{"formula": "Ru on the Si site at the (011) twin boundary in MnP-type NiSi", "case": "1.51 solute atoms/nm²", "xc": "r²SCAN", "shortest ruthenium-nickel distance [angstrom]": 2.46, "shortest ruthenium-silicon distance [angstrom]": 2.46, "Bader-analysis charge state of the ruthenium solute (negative = electrons gained) [e]": -0.35, "extra boundary-normal displacement of the grains compared with the clean boundary (positive = expansion) [angstrom]": 0.07}